Calculations on ZnCl2 on clean Cu(111) (coverage 1.14 × 10¹⁴ cm⁻², molecular state) with rev-vdW-DF2 (remark: at best metastable, as a reacted form is lower in r2SCAN+rVV10) yield a shortest adsorbate–surface Zn–Cu distance of 2.46 Å.